DFT (r2SCAN) gives ZnO (P63mc) (wurtzite structure, in shear on (11-20) along [0001], other stresses relaxed) a stored elastic energy under 21% shear deformation of 62.2 meV/atom and a stored elastic energy under 24.5% shear deformation of 84.2 meV/atom.
DFT (r2SCAN) gives cubic MgO (Fm3̄m, no. 225) (in tension along [100], other stresses relaxed) (remark: past the first instability in r2SCAN) a strain energy at 12.5% tensile strain of 73.7 meV/atom, a strain energy at 15% tensile strain of 96.5 meV/atom, a strain energy at 17.5% tensile strain of 119.7 meV/atom, a strain energy at 20% tensile strain of 142.8 meV/atom and a strain energy at 22.5% tensile strain of 165.5 meV/atom.
DFT (r2SCAN) predicts that hexagonal Si₃N₄ (P6₃/m, no. 176) (β-Si3N4-type structure, in compression along [2-1-10], other stresses relaxed) (remark: the structure may change to another form before the highest stress) has an E_strain at 14.5% compressive strain of 215.2 meV/atom, an E_strain at 14.8% compressive strain of 221.6 meV/atom, an E_strain at 15% compressive strain of 228.4 meV/atom, an E_strain at 15.2% compressive strain of 235.0 meV/atom, an E_strain at 15.5% compressive strain of 241.8 meV/atom and an E_strain at 15.8% compressive strain of 248.8 meV/atom.
DFT (r2SCAN) gives an ordered alloy with Ti on 1 of 16 Si sites in Si (Fd-3m) (neutral Si15Ti cell of symmetry F-43m, in tension along [111], other stresses relaxed) a strain energy at 1% tensile strain of 0.9 meV/atom, a strain energy at 2.5% tensile strain of 5.6 meV/atom, a strain energy at 5% tensile strain of 21.9 meV/atom, a strain energy at 7.5% tensile strain of 48.3 meV/atom, a strain energy at 10% tensile strain of 83.7 meV/atom and a strain energy at 12.5% tensile strain of 126.9 meV/atom.
DFT (r2SCAN) predicts that SiO2 (P3121) (α-quartz structure, in uniaxial strain normal to (10-10), lateral lattice held) has a strain energy at 15% tensile strain of 103.3 meV/atom, a strain energy at 18% tensile strain of 160.8 meV/atom, a strain energy at 21% tensile strain of 232.4 meV/atom, a strain energy at 21.8% tensile strain of 252.3 meV/atom, a strain energy at 22.5% tensile strain of 273.0 meV/atom and a strain energy at 24% tensile strain of 317.0 meV/atom.
DFT (r2SCAN) predicts that tetragonal WSi₂ (I4/mmm, no. 139) (C11b structure, in biaxial tension in (100), equal strains in the plane, free along its normal) (remark: past the first instability in r2SCAN) has an E_strain at 10% biaxial strain of 346.0 meV/atom, an E_strain at 11.4% biaxial strain of 426.4 meV/atom, an E_strain at 12% biaxial strain of 460.5 meV/atom, an E_strain at 13% biaxial strain of 517.3 meV/atom and an E_strain at 14% biaxial strain of 569.4 meV/atom.
DFT (r2SCAN) gives cubic W (Im3̄m, no. 229) (in tension along [111], other stresses relaxed) a strain energy at 1% tensile strain of 2.0 meV/atom, a strain energy at 2.5% tensile strain of 11.6 meV/atom, a strain energy at 5% tensile strain of 41.8 meV/atom, a strain energy at 7.5% tensile strain of 87.3 meV/atom, a strain energy at 10% tensile strain of 143.8 meV/atom and a strain energy at 12.5% tensile strain of 208.6 meV/atom.
DFT (r2SCAN) predicts that rhombohedral LiTaO₃ (R3c, no. 161) (LiNbO3-type structure, in shear on (11-20) along [1-100], other stresses relaxed) has a stored elastic energy under 1.4% shear deformation of 0.6 meV/atom, a stored elastic energy under 3.5% shear deformation of 3.8 meV/atom, a stored elastic energy under 7% shear deformation of 15.0 meV/atom, a stored elastic energy under 10.5% shear deformation of 32.9 meV/atom and a stored elastic energy under 14% shear deformation of 56.3 meV/atom.
DFT (r2SCAN) predicts that cubic Al (Fm3̄m, no. 225) (in biaxial tension in (110), equal strains in the plane, free along its normal) has an E_strain at 12% biaxial strain of 172.7 meV/atom.
DFT (r2SCAN) predicts that hexagonal SiC (P6₃mc, no. 186) (4H polytype, in compression along [10-10], other stresses relaxed) has an E_strain at 0.8% compressive strain of 1.1 meV/atom, an E_strain at 2% compressive strain of 6.7 meV/atom, an E_strain at 4% compressive strain of 27.0 meV/atom, an E_strain at 6% compressive strain of 61.5 meV/atom, an E_strain at 8% compressive strain of 110.7 meV/atom and an E_strain at 10% compressive strain of 174.4 meV/atom.
DFT (r2SCAN) gives cubic Nb (Im3̄m, no. 229) (in shear on (112) along [-1-11], other stresses relaxed) (remark: the structure may change to another form before the highest stress) a stored elastic energy under 14% shear deformation of 31.1 meV/atom, a stored elastic energy under 17.5% shear deformation of 52.9 meV/atom, a stored elastic energy under 21% shear deformation of 77.7 meV/atom, a stored elastic energy under 22.8% shear deformation of 90.2 meV/atom and a stored elastic energy under 24.5% shear deformation of 102.0 meV/atom.
DFT (r2SCAN) predicts that tetragonal Pt₂Si (I4/mmm, no. 139) (in tension along [110], other stresses relaxed) has a strain energy at 1% tensile strain of 1.5 meV/atom, a strain energy at 1.75% tensile strain of 4.7 meV/atom and a strain energy at 2.1% tensile strain of 6.8 meV/atom.
DFT (r2SCAN) gives InP (F-43m) (in uniaxial strain normal to (111), lateral lattice held) a strain energy at 18% tensile strain of 239.1 meV/atom.
DFT (r2SCAN) gives cubic GaAs (F4̄3m, no. 216) (in tension along [110], other stresses relaxed) a strain energy at 15% tensile strain of 140.8 meV/atom, a strain energy at 17.5% tensile strain of 180.8 meV/atom, a strain energy at 20% tensile strain of 222.8 meV/atom, a strain energy at 22.5% tensile strain of 265.8 meV/atom, a strain energy at 25% tensile strain of 308.2 meV/atom and a strain energy at 27.5% tensile strain of 350.1 meV/atom.
DFT (r2SCAN) gives hexagonal AlN (P6₃mc, no. 186) (wurtzite structure, in tension along [2-1-13], other stresses relaxed) a strain energy at 15% tensile strain of 195.7 meV/atom, a strain energy at 17.5% tensile strain of 256.3 meV/atom, a strain energy at 20% tensile strain of 321.2 meV/atom, a strain energy at 22.5% tensile strain of 388.7 meV/atom, a strain energy at 24.2% tensile strain of 433.5 meV/atom and a strain energy at 25% tensile strain of 456.5 meV/atom.
DFT (r2SCAN) predicts that rhombohedral LiNbO₃ (R3c, no. 161) (LiNbO3-type structure, in shear on (0001) along [1-100], other stresses relaxed) has a stored elastic energy under 1.4% shear deformation of 0.4 meV/atom, a stored elastic energy under 3.5% shear deformation of 2.3 meV/atom, a stored elastic energy under 7% shear deformation of 9.2 meV/atom, a stored elastic energy under 10.5% shear deformation of 20.1 meV/atom, a stored elastic energy under 12.2% shear deformation of 26.6 meV/atom and a stored elastic energy under 14% shear deformation of 33.5 meV/atom.